Simulation summary

r2SCAN+rVV10 with HSE06 band edges run on hexagonal NbN(10-12)/cubic CaO(100) interface (remark: this method failed a lab check: a barrier's change between two metals on one substrate) finished: Schottky barrier to the conduction band = 2.06 eV, Schottky barrier to the valence band = 3.25 eV
HSE06 with spin–orbit coupling run on interface of In0.8125Al0.1875P with In0.25Al0.75As, coherently strained to (001)-oriented In0.0625Ga0.9375As finished: conduction band offset (In0.25Al0.75As relative to In0.8125Al0.1875P) = 0.142 eV, valence band offset (In0.8125Al0.1875P relative to In0.25Al0.75As) = -0.176 eV, computed band gap Eg of In0.8125Al0.1875P = 1.87 eV, computed band gap Eg of In0.25Al0.75As = 1.83 eV